compound; space group; system; method; result
CoPtSi2; P21; +2.25% biaxial strain in the (010) plane, other dimensions held; GGA-PBEsol; "density of states within about 0.2 eV of the Fermi level 0.414 states/eV per atom; energy relative to the unstrained cell 15.65 meV/atom; mean in-plane stress, positive in tension 8.387 GPa"
GeSiO4; P2, no. 3; -; GGA-PBEsol; mean distance from the Ge site to its first shell of neighbours 1.941 Å
Ti2SiGe3; C222, no. 21; -; GGA-PBE; volume 15.8 Å³ per atom
Hf6CN5; P-3m1, no. 164; -; DFT-LDA; calculated band gap 0.00 eV